HISS gives the Si_C–O_i complex in 4H-SiC (h configuration on the C sublattice, M(q = -1) = 1 μ_B, M(q = -2) = 0 μ_B) (remark: one charge is never the lowest (negative U); such values missed their lab check) an emission FWHM at 0 K for hole capture in charge state -2 of 0.44 eV.

HISS gives Li on Ga's site next to O on N's site in wurtzite GaN (space group P63mc) (net spin 2 μB at charge +1 and 1 μB at charge 0) (remark: such values missed their lab check) a PL band width W(0 K) for electron capture by the +1 state of 0.48 eV.